First-principles data

Within r2SCAN+rVV10, RbLaSeS (R3m) is found to have an energy above the ground-state hull of 4 meV/atom, a cohesion energy of 4.84 eV per atom and a density of 4.36 g/cm3.
Within r2SCAN, NaSr2IrO6 (P2_1/c) is found to have an E_f of -1.95 eV per atom.
TbYO2(OH)2 (Pm) was studied in r2SCAN, where its closest O–H contact distance equals 0.96 angstrom, its closest Y–O contact distance equals 2.27 angstrom and its closest Tb–O contact distance equals 2.28 angstrom.
MgRuIr6 (P4/mmm) was studied in r2SCAN, where its ε_1 at 633 nm equals -21 and its imaginary permittivity ε″ at 633 nm equals 47.